Computed values

[TASK] Be1 Mg3 Se1 Te3 (space group #38): effective mass of electrons = 0.37 m0
[r2SCAN] Ag2PbSiO4 (space group I-4): effective mass of electrons = 0.93 m0
[PBEsol] Y3TaSe7 (space group Cmcm) (remark: doubtful): effective mass of electrons = 0.46 m0
[LDA+U] C5 Fe1 O5 (space group #15), 2 GPa: effective mass of electrons = 3.38 m0
[r2SCAN] Cu3 La2 O6 Y1 (space group #12), +1.5% (001) biaxial strain (remark: doubtful): effective mass of electrons = 0.72 m0
[HSE06+D3] C8H20AuF6N4P (space group #12), 4 GPa (remark: doubtful): effective mass of electrons = 1.48 m0
[PBEsol] ScNi2TaO6 (space group R3) (remark: doubtful): effective mass of electrons = 3.59 m0
[revTPSS] tetragonal CsAuBr3 perovskite, -1.6% (001) biaxial strain: effective mass of electrons = 0.14 m0